Simulation summary

Formula  System  Functional  Remark  Ionization energy [eV]
InGa3Se4  sheet  vdW-DF3-opt2  doubtful  6.11